1. bare Ru(0001), ordered monolayer of the phosphonic acid C11H26NO3P (R-PO(OH)2 → RPO3H* + ½ H2, R = 11-aminoundecyl), 3.97 molecules per nm², 1 per cell: optB88-vdW on rev-vdW-DF2 geometries (remark: this kind of calculation missed its lab check; such changes were mostly too negative; noisy by about 0.05 eV) WF shift vs. uncoated substrate -3.43 eV
2. missing O atom with 2 H atoms added, near the boundary of amorphous Al2O3 on amorphous InGaZnO4, 1.6 Å into the amorphous InGaZnO4 from interface 2: HSE06 (remark: one site in one model; includes a wider rearrangement of the stack; a lower structure may be missing; the passivant doesn't stay bonded at the defect; a nearby site is lower; a lower state of another sort isn't counted; an unsure charge correction; not checked against measurements) binding energy of 2 H relative to free atoms (positive = bound), with the Fermi level at the valence band maximum of amorphous InGaZnO4 9.96 eV, binding energy against dissociation into 2 free H atoms (positive = bound), at EF = EV + Eg/2 of amorphous InGaZnO4 7.33 eV
3. otherwise clean Si(001)-2x1 strained in plane by +3.0%, reaction BH2* → BH* + H* (decomposition of an adsorbed fragment; the group's H moves to a surface Si atom that is three or more bonds from its site, and its B atom bonds to a surface Si atom that is two bonds from its site) at the two atoms of one dimer (Si-BH2 and Si-H), 2.51 nm² cell: RPBE//r2SCAN+rVV10 (remark: r2SCAN+rVV10 missed its lab check on barriers; a bare dimer is flat rather than buckled in some state; a spin crossing wasn't calculated; on this stretched face a flat dimer may be lower; the surface rearranged as it relaxed) barrier height 2.14 eV
4. 2×1-reconstructed Ge(100) with both atoms of each dimer terminated by one H apiece, reaction PH3 → PH2* + H*, 1.28 nm² cell, gas at 10 Pa: transition-state theory on r2SCAN+rVV10 (remark: this method missed its lab check on sticking probabilities) Arrhenius Ea of the reaction from the adsorbed state at 250 °C 1.34 eV, log10 A (s⁻¹), reaction from the adsorbed state, 250 °C 11.6, log10(k/s⁻¹) from the adsorbed state at 250 °C -1.3, log10 of the back-reaction rate constant in s⁻¹ at 250 °C 0.5, log10 of the forward turnover frequency in s⁻¹ at 250 °C, neglecting the reverse reaction -9.8
5. Ti4P3 (space group I-43d, #220): RPBE//rev-vdW-DF2 (remark: not checked against measurements) heat of formation at 298 K from solid titanium and black phosphorus, with harmonic phonons -1.139 eV/atom
6. two-atom system of uncharged C and Y in free space, lowest electronic state found, relative to the separate atoms: scalar-relativistic CCSD(T) (remark: not checked against measurements) interatomic potential at 1.5 Å 0.042 eV, interatomic potential at 1.6 Å -1.436 eV
7. adsorbate-free Mo (110) facet, C atom (bonded to 3 H and C; one of 2 alike) of intact adsorbed iPrOH, coverage 0.89 per nm²: r2SCAN on r2SCAN+rVV10 geometries ground-state Bader charge of C 0.07 e
8. Si-O bond-breaking step in wet etching of low-k SiCOH (modeled by the Si(CH3)(OH)2-OSi(OH)3 cluster) by aqueous HF2⁻, 3 further explicit waters, etchant at 1 mol/L, associative path: ωB97M-V/SMD//B3LYP-D4 (remark: this method missed its lab check) free energy of the pre-reaction complex with respect to the isolated reactants at 25 °C 3.5 kJ mol⁻¹, Gibbs energy of activation for TS1 measured from the separated reactants (Si-F formation and H transfer, 25 °C) 44.9 kJ mol⁻¹, free-energy difference at 25 °C (first intermediate, an adduct, minus separated reactants) 44.2 kJ mol⁻¹, G(INT2, adduct) − G(separated reactants) at 25 °C 40.6 kJ mol⁻¹, G_rel of the 3rd TS (Si-O bond-breaking step, T = 25 °C, zero at isolated reactants) 43.4 kJ mol⁻¹, ΔGPC relative to isolated reactants (T = 25 °C) 2.2 kJ mol⁻¹
9. ruthenium monoaluminide (RuAl) (space group Pm-3m, #221), in tension along [211], other stresses relaxed: PBEsol (remark: past the first instability in r2SCAN) tensile Cauchy stress σ at a strain of 15% 25.4 GPa, tensile Cauchy stress σ at a strain of 17.5% 26.2 GPa, tensile Cauchy stress σ at a strain of 20% 26.5 GPa, tensile Cauchy stress σ at a strain of 22.5% 26.2 GPa, tensile Cauchy stress σ at a strain of 25% 25.7 GPa
10. gaseous PO2, name: phosphorus dioxide: ωB97X-D3(BJ) P(center)–O(ligand) distance 1.465 Å, O-P-O bond angle 135 degrees
11. OH-terminated amorphous HfO2 (6.7 OH nm⁻²), Hf atom (in C8H25HfN4; bonded to 4 N, and to 2 O of the surface) of reacted Hf(NMe2)4 (turned into C8H25HfN4 (with H from the slab, on Hf and O)), coverage 0.84 per nm²: HSE06 ΔSCF on r2SCAN+rVV10 geometries (remark: not checked against measurements; one small patch, and a learned potential made the glass; other products may be lower; less sure for a transition metal in a compound) ΔBE(Hf 4f7/2) vs. Hf bound to 4 N in Hf(NMe2)4(g) 0.41 eV
12. gas-phase dipolar dissociation e⁻ + FeF(CO)3 → FeF(CO)2⁻ + CO⁺ + e⁻: r2SCAN-D4//ωB97X-D3(BJ) (remark: not checked against measurements; a ground state's spin is unsure) 0 K thermochemical limit for the reaction 12.63 eV